Within r²SCAN+U+rVV10, FeOHBr in No. 12 is found to have a bulk modulus of 41 GPa.
Within r2SCAN, W₄B (tungsten boride) in No. 115 is found to have a formation energy of -0.15 eV per atom.
Be3SiB2 in P31 was studied in r2SCAN, where its volume equals 8.6 Å³ per atom.
Within r²SCAN+U, the (001) Al₂Mn₄B₄O₁₂Te surface in No. 121 (remark: may be polar) is found to have a surface energy of 1.08 J/m².
Within r²SCAN+rVV10, Ag₂Cu₂O₅Se in No. 2 is found to have a volume of 12.8 Å³ per atom.
Within r2SCAN, In₂B (indium boride) in No. 12 is found to have a volume of 20.8 Å³ per atom.
Ni₂MoO₆ (nickel molybdenum oxide) in No. 60 was studied in r²SCAN+U, where its density equals 5.80 g/cm³ and its energy above competing phases equals 125 meV/atom.
The (10-11) surface of Cs4HgCdAsP in R3m was studied in r2SCAN, where its surface energy equals 0.13 J/m².